* monoclinic IrClBr3 (Cc): r²SCAN+D3(BJ) mean Ir-site bond distance (CN = 6) 2.451 angstrom
* rhombohedral PdIrO2 (R-3m): r²SCAN (remark: doubtful: two programs disagree under PBEsol) mean Ir-site bond distance (CN = 6) 2.042 angstrom